formula  space group  method  result
ordered GaSe<sub>0.375</sub>S<sub>0.625</sub>  #156  HSE06+D3  a 3.646 Å; lattice parameter c 32.06 Å
Ag<sub>3</sub>Cu<sub>3</sub>Ru<sub>2</sub>  #12  HSE12  calculated band gap 0.00 eV